Computed values

SrZnSb2 (space group I4/mmm) by r2SCAN+rVV10 => N(EF) including spin-orbit coupling 0.13 per eV per atom
TbNi2Sb2 (space group P4/nmm) by DFT (r2SCAN) => N(EF) including spin-orbit coupling 0.39 per eV per atom